Calculated properties

compound & symmetry & case & method & remark & lowest principal value of the elastic dipole difference, saddle point minus orientation-averaged ground state (positive = expansive) [eV] & intermediate principal component of the activation elastic dipole, saddle point minus orientation-averaged ground state (positive if it expands the crystal) [eV] & highest principal value of the activation elastic dipole tensor (saddle point minus orientation-averaged ground state, positive for expansion) [eV] \\
\hline
rhombohedral perovskite lanthanum aluminium oxide & - & diffusion of interstitial antimony, path: the lowest for long-range travel, charge +3 & HSE06 & rough, as the host's stress is far from linear; a rival form or path lies close; an unconfirmed saddle; not checked against measurements & 2.2 & 7.1 & 13.9 \\
rocksalt zirconium(III) nitride & - & vacancy-mediated nickel diffusion on the zirconium sublattice, path: the lowest for long-range travel & r2SCAN & a rival form or path lies close; not checked against measurements & 1.9 & 5.4 & 17.4 \\
bcc wolfram & - & vacancy-mediated nickel diffusion on the tungsten sublattice, path: the lowest for long-range travel & RPBE & the same calculation in PBEsol missed its lab check & -4.1 & 2.3 & 2.6 \\
3C-carborundum & - & vacancy-mediated tellurium diffusion on the silicon sublattice, path: the lowest for long-range travel, charge +1 & DD-r2SCAN & a rival form or path lies close; not checked against measurements & 7.7 & 22.5 & 27.7 \\
3C-metallic silver & - & vacancy-mediated indium diffusion on the silver sublattice, path: the lowest for long-range travel & PBEsol & a rival form or path lies close; this method missed its lab check & -0.2 & 0.6 & 6.0 \\
zinc-blende ZnS & F-43m & Sn migration by the vacancy mechanism, path: the lowest for long-range travel, on Zn's site, paired with a vacancy of Zn, charge 0 & r2SCAN & a rival form or path lies close; not checked against measurements & -1.3 & 3.1 & 4.7 \\
zincblende boron monoarsenide & - & diffusion of interstitial zirconium, path: the lowest for long-range travel, charge 0 & r2SCAN & a doubtful electronic state; not checked against measurements & -2.6 & 4.0 & 20.4 \\
α-quartz GeO2 & P3121 & Ni migration by the interstitial mechanism, path: the lowest for long-range travel along one line, charge +2 & PBEsol & a rival form or path lies close; the supercell may bias an open shell's anisotropy; not checked against measurements & -1.4 & -0.9 & 2.8 \\
wurtzite zinc monoxide & No. 186 & diffusion of interstitial nickel, path: the lowest for long-range travel within one plane, charge +2 & r2SCAN & a rival form or path lies close; the supercell may bias an open shell's anisotropy; not checked against measurements & 3.9 & 6.0 & 7.1 \\
ZrSiO4 & I41/amd & B migration by the interstitial mechanism, path: the lowest for long-range travel, charge -1 & DD-r2SCAN & a rival form or path lies close; not checked against measurements & -19.7 & -6.8 & 8.7 \\
θ-TaN & P-6m2 & Mo migration by the vacancy mechanism, path: the lowest for long-range travel within one plane, on Ta's site, paired with a vacancy of Ta & PBEsol & a rival form or path lies close; not checked against measurements & 3.1 & 11.0 & 17.0 \\
zincblende gallium monoarsenide & - & vacancy-mediated selenium diffusion on the arsenic sublattice, path: the lowest for long-range travel, charge -2 & PBEsol & a rival form or path lies close; the same calculation in r2SCAN missed its lab check & -18.8 & 0.7 & 5.5 \\
zincblende aluminium arsenide & No. 216 & vacancy-mediated germanium diffusion on the aluminum sublattice, path: the lowest for long-range travel, charge -2 & r2SCAN & not checked against measurements & -3.4 & -1.1 & 5.4 \\
cubic yttrium sesquioxide & No. 206 & diffusion of interstitial indium, path: the lowest for long-range travel, charge +3 & PBEsol & not checked against measurements & -5.7 & 4.7 & 17.2 \\
wurtzite BeO & P63mc & He migration by the interstitial mechanism, path: the lowest for long-range travel along one line, charge 0 & PBEsol & not checked against measurements & -4.7 & 6.8 & 6.8 \\
BN & F-43m & Al migration by the interstitial mechanism, path: the lowest for long-range travel, charge +3 & HSE06 & not checked against measurements & -20.9 & 16.0 & 16.0 \\
disilicon dinitride oxide (Si$_{2}$N$_{2}$O) & No. 36 & diffusion of interstitial aluminum, path: the lowest for long-range travel along one line, charge +3 & PBEsol & not checked against measurements & 1.8 & 13.7 & 20.9 \\
zincblende gallium(III) antimonide & - & diffusion of interstitial sodium, path: the lowest for long-range travel, charge +1 & PBEsol & not checked against measurements & -2.2 & 3.8 & 3.8 \\
alpha-Al2O3 & R-3c & Au migration by the interstitial mechanism, path: the lowest for long-range travel, charge +1 & HSE06 & not checked against measurements & -10.3 & -1.3 & 10.4 \\
CuAu-type InGaAs$_{2}$ & - & diffusion of interstitial platinum, an ordered alloy, path: the lowest for long-range travel, charge 0 & DD-r2SCAN & a rival form or path lies close; not checked against measurements & -4.3 & -0.4 & 3.6 \\